Calculated properties

With BEEF-vdW, we obtain for Nb-site Li in 1T-NbS₂ (1/9 substitution) a near-Fermi-level density of states (DOS, window half-width ≈ 0.4 eV) of 0.413 states/eV per atom.